compound & space group & method & remark & E_f [eV atom⁻¹] \\
\hline
InCoS₂ & R3̄m & DFT-LDA & - & -0.63 \\
TaWS₃Se & P3m1 & r2SCAN+D3(BJ) & - & -1.04 \\
SnGa₂GeP₄ & Fmm2 & GGA-PBEsol & - & -0.08 \\
Cu₂AuIn & P4/mmm & rSCAN & doubtful: it includes the strain energy of another functional's geometry & -0.06 \\
OsS₂Cl₁₂ & C2/m & r2SCAN+rVV10 & doubtful: it includes the strain energy of another functional's geometry & -0.46 \\
Mn4Co2GaSi & P-4m2 & r²SCAN & doubtful: it includes the strain energy of another functional's geometry & -0.03 \\
Sc₃NiCu₂Al₃ & P6̄2m & vdW-DF & doubtful: it includes the strain energy of another functional's geometry & -0.54 \\
UAsTe & I4/mmm & DFT-LDA & - & -0.59 \\